First-principles data

| crystal | case | functional | remark | ε(+1/0) − E_VBM, Al0.25Ga0.75N [eV] |
|---|---|---|---|---|
| a Si dangling bond (backed by three N) with added F near the interface of Si3N4 on the polar faces of Al0.25Ga0.75N | 1.0 Å into the amorphous Si3N4 from interface 2, the N face, (000-1), of Al0.25Ga0.75N against Si3N4 | TASK | one site in one model; one charge is only metastable; the glass itself may hold the carrier; a lower structure may be missing; the carrier is trapped on other atoms nearby; the same calculation in HSE06 missed its lab check | 0.23 |
| Ga substituting for Si near the SiO2/Al0.25Ga0.75N interfaces on both polar faces | a-SiO2, 6.0 Å from interface 1 on metal-polar Al0.25Ga0.75N(0001), site with 4 O neighbours | TASK | one site in one model; one charge is only metastable; involves a charge at which the stack's own anions bond to each other; the same calculation in HSE06 missed its lab check | -0.85 |